We ran r²SCAN-L on a neutral Sc-on-Pd antisite defect (site 3 of 5) in tetragonal ScPd12Sn3 (space group P4/mmm) (32-atom cell, chemical potentials of the pure elements) (remark: doubtful: it includes the strain energy of another functional's geometry) and found that its formation energy E_f is -0.31 eV.